Computed values

| compound | symmetry | system | functional | remark | result | measured |
|---|---|---|---|---|---|---|
| tetragonal HfInPd2 | No. 123 | biaxially strained by +1.6% in the ordered crystal's own (001) plane | DFT (r2SCAN) | - | density of states within about 0.4 eV of the Fermi level 0.475 states/eV per atom | - |
| cubic SnO2 (tin dioxide) | No. 227 | - | LAK | doubtful: it includes the strain energy of another functional's geometry | energy of formation -1.74 eV/atom | SnO2 (tetragonal, P42/mnm): formation enthalpy -580.7 kJ/mol (298 K) |
| tetragonal OPtTi3 | No. 140 | neutral titanium-site vacancy (V_Ti) (14-fold site), 40 atoms per supercell | r2SCAN-L | - | density of states within about 0.4 eV of the Fermi level 0.870 states/eV per atom | - |
| monoclinic CoInNiSb | No. 4 | (100) surface, t_film = 14.6 Å | r2SCAN-L | - | density of states within about 0.2 eV of the Fermi level 0.671 states/eV per atom | - |
| hexagonal InPt3 | No. 194 | (0001) surface, t_film = 9.2 Å | PET-OMAD-S (machine-learned potential) | - | surface energy 1.35 J/m2 | - |
| tetragonal Li2O (lithium oxide) | No. 136 | - | DFT (r2SCAN) | - | calculated widest gap near the Fermi level 4.236 eV; calculated gap between filled and empty levels 4.236 eV | Li2O (Fm-3m): band gap 8.0 eV (single crystal) |
| tetragonal AuCo4Ru4 | No. 139 | - | hybrid DFT (HSE06) | - | calculated band gap 0.00 eV | - |
| full-Heusler InNi2Sc | - | niobium at the scandium position (Nb_Sc), Nb doping level: 25% | AM05 | - | density of states within about 0.4 eV of the Fermi level 0.699 states/eV per atom | - |